Calculated properties

At the r²SCAN+rVV10 level, Ba2PtGa (R3m) shows a barium 5d density of states at the Fermi energy per eV per barium atom of 0.80, a platinum 5d density of states at the Fermi energy per eV per platinum atom of 0.29, a gallium 4s density of states at the Fermi energy per eV per gallium atom of 0.063 and a gallium 4p density of states at the Fermi energy per eV per gallium atom of 0.77.
At the r²SCAN+rVV10 level, triclinic C10H17NO5S (#2) shows a modulus of the sulfur nuclear quadrupole coupling e²Qq/h of 10.7 MHz and a maximum sulfur nuclear quadrupole resonance (NQR) frequency of 5.90 MHz.
According to r²SCAN+U, monoclinic Tl2SrFe3F12 (#12) has a net magnetization of 0.17 T.
According to r²SCAN+rVV10 shifted to the HSE06 gap, trigonal SrAg2TeSe (#156) has a refractive index for 589 nm light polarised normal to the c axis of 2.89 and a n (E ∥ c, λ = 589 nm) of 2.94.
According to r²SCAN, orthorhombic La2YCuS5 (#62) has an elastic modulus c44 of 44.2 GPa, an elastic modulus c55 of 30.0 GPa and an elastic modulus c66 of 39.4 GPa.
According to r²SCAN, monoclinic Ti8InBi2 (#12) has a modulus of the bismuth nuclear quadrupole coupling e²Qq/h of 104 MHz and a maximum bismuth nuclear quadrupole resonance (NQR) frequency of 16.4 MHz.
According to r²SCAN, Ba2RhIrIn4 (Amm2) has a product of resistivity and electron mean free path along the least favourable axis of 33.5 ×10⁻¹⁶ Ω m².
At the r²SCAN+rVV10 shifted to the HSE06 gap level, triclinic C9H13NO5 (#2) shows a principal refractive index at 589 nm (55° from a) of 1.51, a refractive index at 589 nm at 33° to the c axis of 1.71 and a refractive index at 589 nm in a direction 37° from the b axis of 1.83.
According to HSE06, orthorhombic GdBe2B4O8(BO3) (#33) has a calculated minimum direct band gap of 7.07 eV.
According to r²SCAN, ScCo5P3 (Pnma) has a mean Bader effective charge QB of Sc of 1.63 e, a mean Bader effective charge QB of Co of 0.09 e and a mean Bader effective charge QB of P of -0.69 e.
At the r²SCAN level, monoclinic V2Rh3Ir3 (#6) shows a ħω_p (intraband, unscreened) of 4.89 eV, a smallest principal Drude plasma energy ħω_p of 4.66 eV, a solar-weighted absorptance of an optically thick sample of 33 %, a light transmittance τv of a 10 nm layer of 5 %, a hyperbolic spectral bandwidth Δ(ħω) of 0.00 eV and an average interband ε₂ between 800 and 2500 nm of 46.
At the r²SCAN level, monoclinic Tm5Co4Si14 (#14) shows a nearest-neighbour Co–Si distance of 2.26 Å, a Si–Si nearest-neighbor distance of 2.39 Å and a nearest-neighbour Tm–Si distance of 2.86 Å.